Crystal  Space group  System  observed  Functional  Remark  Electron affinity [eV]
K2Ge2CS  #156  (11-20) surface, 7.0 Å thick layer  -  DFT (PBE)  -  1.28
Zn2SiO4  Pbam  (010) surface, 4.7 Å film  -  DFT (PBE)  -  3.43
SrFCl  #194  (11-20) surface, 4.1 Å thick layer  -  HSE06@PBE  -  1.63
MgO  #216  (1 1 0) surface, 6.4 Å thick layer  MgO (Fm-3m): electron affinity = 1 eV  DFT-LDA  -  2.96
CdO  -  (001) slab, thickness ≈ 12 Å, Mg substituted for the outermost Cd  -  revPBE  -  4.20
ZrTiSeS3O2  -  free-standing 2D crystal  -  HSEsol  doubtful  4.22
Ga2AlPAs2  #156  (11-20) surface, 5.9 Å thick layer  -  PBEsol+D3  -  4.94
SnGe3  #31  (1 0 0) surface, H-passivated thin film, t = 4.2 Å  -  DFT (PBE)  -  2.92